Computed values

| Crystal | Functional | Remark | hop frequency per pathway for crossing the descending step at 25 °C [s⁻¹] | hop frequency per pathway for crossing the descending step at 100 °C [s⁻¹] | hop frequency per pathway for crossing the descending step at 250 °C [s⁻¹] | hop frequency per pathway for crossing the descending step at 400 °C [s⁻¹] |
|---|---|---|---|---|---|---|
| a single In adatom at a close-packed step of Ag(100) | transition-state theory on r2SCAN+rVV10 | this method missed its lab check on barriers | 2500 | 160000 | 1.8e+07 | 2.4e+08 |
| one adsorbed iron atom at a step with a triangular microfacet (B type) on the (111) surface of platinum | transition-state theory on r2SCAN+rVV10 with PBEsol's prefactor | this method missed its lab check on barriers; the slab's magnetism may be an artefact | 14 | 2600 | 1e+06 | 2.8e+07 |
| isolated Rh adatom at the A step of stepped Pd(111) (square microfacet) | transition-state theory on RPBE with PBEsol's prefactor | the same calculation in r2SCAN+rVV10 missed its lab check on barriers; the adatom is metastable, as it's lower once it enters or rearranges the surface; the slab's magnetism may be an artefact | 180 | 19000 | 4e+06 | 7.6e+07 |
| a single Sn adatom at a close-packed step of Au(100) | transition-state theory on PBEsol with r2SCAN+rVV10's prefactor | the same calculation in r2SCAN+rVV10 missed its lab check on barriers | 0.00020 | 0.33 | 1500 | 160000 |